Calculated properties

HSE06 on r²SCAN geometries run on InGaZnO4 in the amorphous phase, Ga atom (bonded to 5 O; 3.57 Å from the defect) at interstitial H (charge -1; as H on metal; nearest metals Ga at 1.9 Å, In at 1.9 Å, Ga at 3.2 Å, Ga at 3.2 Å and Ga at 3.4 Å) (remark: such values missed their lab check; a learned potential made the glass; usually not the lowest form at this charge; includes a lasting rearrangement of the glass) finished: C_Q(⁷¹Ga) = -20.0 MHz